According to r2SCAN+rVV10, the band of the bend of OH bonded to Si (the higher in wavenumber of 2 such; one mode per cell) at the reacting site after the step O-HfCl3* + glycol → O-HfCl2(OCH2CH2OH)* + HCl (earlier: HfCl4 binds at O-H and loses Cl as HCl) on hydroxylated α-cristobalite SiO2(101) (single silanols, 4.9 OH/nm²) (simulation cell of 1.6 nm²) (remark: not checked against measurements; the product may have lower forms) has an infrared intensity (per cell, field normal to the surface) of 2.2 km/mol.